According to EAM (force field), a TaW2Mo(110) slab in P4mm (film 4.5 angstroms in thickness) has a surface energy of 2.3 J/m2.
At the LDA level, a BaIrIn2(110) slab in Cmcm (film 12.3 angstroms in thickness) (remark: doubtful: it includes the strain energy of another functional's geometry) shows a surface energy of 1.2 J/m2.
According to r2SCAN, a CsBi2F7(100) slab in Cmmm (film 14.5 angstroms in thickness) has a surface energy of 0.3 J/m2.
At the PBEsol level, a MgLaZn(10-10) slab in P-62m (film 6.4 angstroms in thickness) shows a surface energy of 1.1 J/m2.
At the LDA level, a TiRh5Zn2(100) slab in I4/mmm (film 9.8 angstroms in thickness) (remark: doubtful: it includes the strain energy of another functional's geometry) shows a surface energy of 2.7 J/m2.
According to PET-OMat-S (machine-learned potential), a SrZn2InGa(100) slab in I4mm (film 6.6 angstroms in thickness) has a surface energy of 0.7 J/m2.
According to r2SCAN, a K5AuP2(11-20) slab in R-3m (film 8.3 angstroms in thickness) (remark: doubtful: it includes the strain energy of another functional's geometry) has a surface energy of 0.5 J/m2.
According to PET-OMat-S+D3(BJ) (machine-learned potential), the (110) surface of Ti2Pt2GaSb in I-42d (4.3 Å film) has a surface energy of 2.0 J/m2.